Crystal	Space group	Case	Functional	Remark	Result
HfZrO4	Pc, No. 7	-2.4% uniaxial strain along [001], other dimensions held	GGA-PBEsol	-	E(ε) − E(0) 8.594 meV atom⁻¹; applied uniaxial stress (σ > 0 for tension) -10.19 GPa
rutile (TiO2)	-	-3% biaxial strain in the (001) plane, other dimensions held	PET-OMat-S+D3(BJ) (machine-learned potential)	-	E(ε) − E(0) 29.21 meV atom⁻¹; mean biaxial stress (tension positive) -16.30 GPa
ScMg2Se3F	P-6m2, No. 187	+3% biaxial strain in the (0001) plane	rSCAN	-	E(ε) − E(0) 18.15 meV atom⁻¹; mean biaxial stress (tension positive) 5.082 GPa
PtNi3GeSi3	Pm	+2% uniaxial strain along [100], other dimensions held	MACE-MPA-0 (machine-learned potential)	-	E(ε) − E(0) 3.963 meV atom⁻¹; applied uniaxial stress (σ > 0 for tension) 4.634 GPa
MgGeO3	C2/m, No. 12	-3% biaxial strain in the (001) plane	SevenNet-l3i5 (machine-learned potential)	-	E(ε) − E(0) 6.668 meV atom⁻¹; mean biaxial stress (tension positive) -4.057 GPa
CuAu-ordered CuInS2	P-4m2, No. 115	+2% uniaxial strain along [100], other dimensions held	GGA-PBEsol	-	E(ε) − E(0) 2.876 meV atom⁻¹; applied uniaxial stress (σ > 0 for tension) 2.385 GPa
zinc-blende AlP	F-43m	-1% biaxial strain in the (001) plane	GGA-PBE	-	E(ε) − E(0) 1.659 meV atom⁻¹; mean biaxial stress (tension positive) -1.285 GPa
BC2N	Pmm2	+1.5% uniaxial strain along [010]	LDA	-	E(ε) − E(0) 3.613 meV atom⁻¹; applied uniaxial stress (σ > 0 for tension) 13.11 GPa
β-Li3Sb	-	+2.4% biaxial strain in the (111) plane	MACE-MPA-0 (machine-learned potential)	-	E(ε) − E(0) 6.055 meV atom⁻¹; mean biaxial stress (tension positive) 2.183 GPa
La2Au2SnAs	P-6m2, No. 187	-2% biaxial strain in the (0001) plane	CHGNet 0.3.0 (machine-learned potential)	-	E(ε) − E(0) 6.189 meV atom⁻¹; mean biaxial stress (tension positive) -2.021 GPa
CuAgCr2Ti2S8	Imm2, No. 44	+3% uniaxial strain along [100], other dimensions held	CHGNet 0.3.0 (machine-learned potential)	-	E(ε) − E(0) 5.381 meV atom⁻¹; applied uniaxial stress (σ > 0 for tension) 2.920 GPa
ScGe	Cmcm, No. 63	-0.5% biaxial strain in the (100) plane	MACE-MPA-0 (machine-learned potential)	-	E(ε) − E(0) 0.535 meV atom⁻¹; mean biaxial stress (tension positive) -0.900 GPa
SiGe5N8	R-3m, No. 166	+4.5% shear strain between [11-20] and [1-100]	GGA-PBEsol	-	E(ε) − E(0) 12.22 meV atom⁻¹; τ 8.895 GPa
WMoS4	P-6m2, No. 187	+3% uniaxial strain along [11-20], other dimensions held	GFN1-xTB (tight binding)	doubtful: it relaxed to a cell whose proportions differ from the given one's by over 8%	E(ε) − E(0) 7.935 meV atom⁻¹; applied uniaxial stress (σ > 0 for tension) 4.733 GPa
MgAg2SiS4	I-4, No. 82	+4.5% biaxial strain in the (001) plane, other dimensions held	SevenNet-0 (machine-learned potential)	-	E(ε) − E(0) 28.43 meV atom⁻¹; mean biaxial stress (tension positive) 4.137 GPa
W4GaS8	F-43m, No. 216	-0.75% biaxial strain in the (001) plane	PET-OMAD-S (machine-learned potential)	-	E(ε) − E(0) 1.097 meV atom⁻¹; mean biaxial stress (tension positive) -1.372 GPa
C11b WSi2	-	+2% uniaxial strain along [001], other dimensions held	PET-OMat-S (machine-learned potential)	-	E(ε) − E(0) 7.656 meV atom⁻¹; applied uniaxial stress (σ > 0 for tension) 8.776 GPa
InGaS3	C2/m	+1% biaxial strain in the (001) plane, other dimensions held	GGA-PBEsol	-	E(ε) − E(0) 1.766 meV atom⁻¹; mean biaxial stress (tension positive) 1.523 GPa
TaTiC2	P4/mmm, No. 123	+0.8% uniaxial strain along [100]	PET-OMat-S (machine-learned potential)	-	E(ε) − E(0) 0.903 meV atom⁻¹; applied uniaxial stress (σ > 0 for tension) 3.408 GPa
YbMg2Sb2	P-3m1, No. 164	-0.75% biaxial strain in the (0001) plane	GGA-PBEsol	4f levels left out	E(ε) − E(0) 0.999 meV atom⁻¹; mean biaxial stress (tension positive) -0.781 GPa
Ge3N4	P31c	+2.4% uniaxial strain along [0001]	GGA-PBEsol	-	E(ε) − E(0) 5.722 meV atom⁻¹; applied uniaxial stress (σ > 0 for tension) 6.228 GPa
orthorhombic SiS2	-	+2.4% biaxial strain in the (001) plane, other dimensions held	SevenNet-0+D3(BJ) (machine-learned potential)	-	E(ε) − E(0) 2.102 meV atom⁻¹; mean biaxial stress (tension positive) 0.535 GPa
MnSiN2	Pna2_1, No. 33	+0.5% biaxial strain in the (010) plane	PET-OMat-S (machine-learned potential)	-	E(ε) − E(0) 0.507 meV atom⁻¹; mean biaxial stress (tension positive) 1.480 GPa
hexagonal Y2O3	P-3m1, No. 164	+1% biaxial strain in the (0001) plane, other dimensions held	PET-OMat-S (machine-learned potential)	-	E(ε) − E(0) 3.199 meV atom⁻¹; mean biaxial stress (tension positive) 3.603 GPa
WMn2Sn	Fm-3m, No. 225	+3.6% biaxial strain in the (001) plane, other dimensions held	PET-MAD-S 1.6 (machine-learned potential)	-	E(ε) − E(0) 53.71 meV atom⁻¹; mean biaxial stress (tension positive) 16.35 GPa
beta-Si3N4	-	+1% biaxial strain in the (0001) plane, other dimensions held	PET-OMat-S (machine-learned potential)	-	E(ε) − E(0) 3.729 meV atom⁻¹; mean biaxial stress (tension positive) 5.516 GPa
Li2TiO3	Immm, No. 71	+1.12% shear strain between [001] and [100]	GGA-PBE	-	E(ε) − E(0) 0.089 meV atom⁻¹; τ 0.334 GPa
H2HgSnO4	Pmc21	+1% biaxial strain in the (001) plane	SevenNet-0 (machine-learned potential)	-	E(ε) − E(0) 1.019 meV atom⁻¹; mean biaxial stress (tension positive) 1.411 GPa
WMoSe4	P-6m2, No. 187	+3% biaxial strain in the (0001) plane	PBE+D3(BJ)	-	E(ε) − E(0) 23.36 meV atom⁻¹; mean biaxial stress (tension positive) 6.103 GPa
SnGeSeS3	P1, No. 1	-1.5% uniaxial strain along [001], other dimensions held	SevenNet-0 (machine-learned potential)	-	E(ε) − E(0) 0.524 meV atom⁻¹; applied uniaxial stress (σ > 0 for tension) -0.394 GPa
half-Heusler MgAuSn	F-43m, No. 216	-1.2% uniaxial strain along [110]	PET-OMAD-S (machine-learned potential)	-	E(ε) − E(0) 0.860 meV atom⁻¹; applied uniaxial stress (σ > 0 for tension) -1.010 GPa
InSn	P6_3/mmc, No. 194	+1% biaxial strain in the (11-20) plane	MACE-MPA-0 (machine-learned potential)	-	E(ε) − E(0) 0.238 meV atom⁻¹; mean biaxial stress (tension positive) 0.111 GPa